Simulation summary

YSc2InN4 [I4/mmm] by mBJ → effective mass of electrons 0.47 m₀
InGaS2, 2D form, +1% biaxial strain in its plane by GGA-PBE → effective mass of electrons 0.22 m₀
BaSrHf2O6 [Amm2] by r2SCAN+rVV10 → effective mass of electrons 0.48 m₀
alpha-LiBO2, -0.75% uniaxial strain along [001] by revPBE+D3 (remark: doubtful) → effective mass of electrons 0.63 m₀
CsPbI3 [I4/mcm], +3.6% uniaxial strain along [100] by AM05 → effective mass of electrons 0.18 m₀
Sr2HfZrO6 [P21/c], +2.4% biaxial strain in the (001) plane by r²SCAN → effective mass of electrons 0.63 m₀
Mo2Se3Te [P3m1], +0.75% biaxial strain in the (0001) plane by LDA (VWN) → effective mass of electrons 0.54 m₀
Mg3Cd2Zn3Te8 [Cmm2] by GLLB-SC → effective mass of electrons 0.15 m₀
ScPb2TaO6 [Amm2] by mBJ (remark: doubtful) → effective mass of electrons 2.25 m₀
LuTlTe2 [I4/mcm] by mBJ → effective mass of electrons 0.31 m₀
Sb4S2TeSeI4 [Pm] by MS2 → effective mass of electrons 0.32 m₀
PbAl2ZrO6 [P4/mmm] by PW91 → effective mass of electrons 0.71 m₀
SrBaTi2O6 [P4/mmm] by GGA-PBEsol → effective mass of electrons 0.56 m₀
ScInSi2O7 [C2] by r²SCAN → effective mass of electrons 0.55 m₀
InGaO3 [R-3] by GGA-PBE → effective mass of electrons 0.17 m₀
SnGe2N4 [Imma], +1% biaxial strain in the (001) plane by GGA-PBE → effective mass of electrons 0.14 m₀